Calculated properties

1. Ag5 F2 O4 V1 (Amm2): r2SCAN meta-GGA frequency of the most intense IR-active phonon 777 cm⁻¹, absolute infrared intensity of the most intense band 1763 km/mol, total infrared intensity 6343 km/mol, highest LO frequency of the IR-active modes 840 cm⁻¹
2. Ca2AgGaF8 (Cmmm): r2SCAN meta-GGA frequency of the most intense IR-active phonon 318 cm⁻¹, absolute infrared intensity of the most intense band 585 km/mol, total infrared intensity 3026 km/mol, highest LO frequency of the IR-active modes 573 cm⁻¹
3. O4 Si1 V2 (Fd-3m): r2SCAN+U and HSE06 frequency of the most intense IR-active phonon 835 cm⁻¹, absolute infrared intensity of the most intense band 3102 km/mol, total infrared intensity 4824 km/mol, highest LO frequency of the IR-active modes 946 cm⁻¹
4. Sc2 Se4 Sr1 (Cmcm): r2SCAN+rVV10 and r2SCAN frequency of the most intense IR-active phonon 174 cm⁻¹, absolute infrared intensity of the most intense band 1198 km/mol, total infrared intensity 3610 km/mol, highest LO frequency of the IR-active modes 311 cm⁻¹
5. Ag3 Bi1 S3 (R3c): r2SCAN meta-GGA frequency of the most intense IR-active phonon 227 cm⁻¹, absolute infrared intensity of the most intense band 497 km/mol, total infrared intensity 1397 km/mol, highest LO frequency of the IR-active modes 307 cm⁻¹
6. Ca1 O4 Sb2 (C2/m): r2SCAN+rVV10 and r2SCAN frequency of the most intense IR-active phonon 238 cm⁻¹, absolute infrared intensity of the most intense band 2266 km/mol, total infrared intensity 5705 km/mol, highest LO frequency of the IR-active modes 762 cm⁻¹
7. Mo1 O5 S1 (P-1): r2SCAN+U and HSE06 frequency of the most intense IR-active phonon 680 cm⁻¹, absolute infrared intensity of the most intense band 1972 km/mol, total infrared intensity 7837 km/mol, highest LO frequency of the IR-active modes 1264 cm⁻¹
8. B-Ta2O5 (C2/c): r2SCAN meta-GGA frequency of the most intense IR-active phonon 716 cm⁻¹, absolute infrared intensity of the most intense band 1885 km/mol, total infrared intensity 12626 km/mol, highest LO frequency of the IR-active modes 986 cm⁻¹